## an adatom of Bi on free-standing monolayer 2H-WSe2
rev-vdW-DF2 results
remark: not checked against measurements
E^f[X^0] with μ_Bi fixed at bulk elemental Bi: 2.45 eV